Calculated properties

With r2SCAN on r2SCAN+rVV10 geometries, we obtain for a C atom (bonded to 3 H and Al) of intact adsorbed AlMe2(OiPr) on clean RuAl(110) (adsorbate coverage of 1.00 per nm²) (remark: at best metastable, as a reacted form is lower) a Bader charge on C in the ground state of -0.70 e, a Bader atomic charge q(C) in the core-hole final state, hole charge counted of -1.35 e and an increase in the adsorbate's Bader electron population with the core hole (an overestimate of the charge transfer) of 0.52.